Simulation summary

Calculations on Al3 Bi2 Ga1 P2 (space group R3m) ((0001) biaxial strain, ε∥ = +1.5%, ε⊥ = 0) with MACE-MPA-0 (machine-learned potential) yield an energy relative to the unstrained structure of 4.485 meV atom⁻¹ and an average of the two in-plane principal stresses (tension taken as positive) of 1.769 GPa.

Calculations on Hf2 Re1 S3 Te3 (space group P3m1) with vdW-DF3-opt2 yield an atomic volume of 24.5 Å^3/atom.

Calculations on ceria (cerium dioxide) (space group Fm-3m) (shear strain of +4.5% between the [001] and [110] directions) with r2SCAN+D3(BJ) yield an energy relative to the unstrained structure of 4.854 meV atom⁻¹ and a tangential stress of 2.602 GPa.

With r2SCAN, we obtain for MgTl2SiSe4 (space group I-42m) (+2% biaxial strain in the (001) plane, other dimensions held) an energy relative to the unstrained structure of 4.078 meV atom⁻¹ and an average of the two in-plane principal stresses (tension taken as positive) of 1.143 GPa.